Computed values

AcSBr (P4/nmm, no. 129) was studied in PET-MAD-S 1.6 (machine-learned potential), where its K$_{0}$ equals 53 GPa.